Simulation summary

compound & space group & system & method & remark & overall reaction energy per atom removed [eV] \\
\hline
LaCl3 bulk phase & P63/m & etch reaction LaCl3(s) + HBr(g) → LaCl2Br(g) + HCl(g) & HSE06-D3(BJ)//r2SCAN+rVV10 & only r2SCAN+rVV10 has a lab check's verdict & 3.58 \\
SnF4 bulk phase & I4/mmm & etch reaction SnF4(s) + 2 CH3OH(g) → SnF2(OCH3)2(g) + 2 HF(g) & rev-vdW-DF2//r2SCAN+rVV10 & only r2SCAN+rVV10 has a lab check's verdict & 1.88 \\
F-covered monoclinic HfO2(-111), 18.3 F atoms/nm² & - & reaction Hf* + 4 F* + 4 CH3OH(g) → Hf vacancy + Hf(OCH3)4(g) + 4 HF(g) at a top Hf atom (originally bonded to 6 F; already out on the surface, 6.3 Å from its lattice site), on a reconstructed surface, cell area 1.31 nm² & r2SCAN+rVV10 & this method missed its lab check on which materials etch; the surface has many rebuilt forms, and lower ones may exist; the surface is metastable, as it has a lower form & 4.48 \\
HfF4(-111) & - & reaction Hf* + 4 F* + 3 Al(CH3)3(g) → Hf vacancy + HfF(CH3)3(g) + 3 AlF(CH3)2(g) at a top Hf atom (originally bonded to 6 F), 1.78 nm² cell & RPBE//r2SCAN+rVV10 & r2SCAN+rVV10 missed its lab check on which materials etch & 1.99 \\